Computed values

Formula & System & Functional & Remark & Interatomic distance between bonded O and Si atoms [Å] & d(O–Ta_ads) [Å] \\
\hline
α-cristobalite SiO2(101) with 4.9 single silanols per nm² & surface O atom (bonded to Si, and to Ta of the adsorbate; 0.3 Å below the adsorbate-free surface's top heavy atom) beside the adsorbed product of the step O-TaCl4* + H2O → O-TaCl3(OH)* + HCl (earlier: TaCl5 binds at O-H and loses Cl as HCl), coverage 0.61 per nm² & r²SCAN+rVV10 & the product may have lower forms & 1.65 & 1.88 \\